Task: estimate the LDA result for a sheet of Nb3WS4Se4 (+3% uniaxial strain in its plane, at right angles to a shortest lattice vector, other dimensions held).
Answer: N(E) within ~0.2 eV of EF 0.641 states/eV per atom, strain-induced change in total energy 8.937 meV/atom and σ2D (uniaxial, tensile positive) 3.189 N/m

Q: What does PBEsol give for a nanosheet of CuSnO2 (remark: doubtful)?
A: The work function φ is 5.1 eV.

Q: What does r2SCAN give for a nanosheet of PdTe2 (remark: doubtful)?
A: The hole eff. mass (directional harmonic avg.) is 1.051 m_e.

Q: What does HSE06@PBE give for liberite (BeLi2SiO4) (+2.25% [010] uniaxial strain)?
A: The calculated minimum direct band gap is 8.096 eV.

Task: estimate the LAK result for La3Ti2N3O4 (space group I-4m2) (-3% biaxial strain in the (001) plane).
Answer: calculated bandgap 1.8 eV

Task: estimate the PET-OMat-S (machine-learned potential) result for Mo2NbCN2 (space group P-6m2).
Answer: elastic tensor component C44 198.8 GPa

Task: estimate the GLLB-SC result for NbTaLi2O6 (space group R3) (pressure: 6 GPa).
Answer: calculated minimum direct band gap 6.274 eV

Task: estimate the PBEsol result for AlGaSc2O6 (space group P-6m2).
Answer: cell volume per atom 11 Å3/atom